Calculated properties

Zn-doped (10^19.3 cm⁻³) AlSb alloyed with 35% GaSb and grown at 550 °C with an anion share of 0.3
functional: VASP (PBEsol with hybrid band edges)
log10 of the holes per cm³: 19.30
acceptor level: 0.0255 eV
log10 of the compensating charge per cm³: 15.59
supersaturation: -0.0530 eV

delafossite LaCuO$_2$
functional: r²SCAN
hole self-trapping energy: 0.42 eV
depth of the self-trapped hole's level: 1.03 eV

LaZrSi (I4/mmm)
functional: r²SCAN+rVV10
volume: 25.3 Å³/atom

ZrRuSb (F-43m)
functional: r²SCAN+rVV10
formation energy: -0.65 eV/atom

10^19 cm⁻³ Ta-doped WS$_2$ from growth at 900 °C and anion share 0.6
functional: HSE06 defect energies in mass action
log10 of the holes per cm³: 17.75
supersaturation: -0.923 eV

La2CuSi2 (Cmcm)
functional: r²SCAN
net magnetic moment: 0.12 μB/atom

Tl3SbO3 (P-3)
functional: r²SCAN+rVV10
density: 8.42 g/cm³
energy above competing phases: 124 meV/atom
cohesive energy: 3.53 eV/atom

ZrCuSi2 (P4/nmm), (111) surface
functional: r²SCAN
remark: on (111), nearest to Cu and Si
energy of NH3's fragments side by side in r2SCAN: -1.46 eV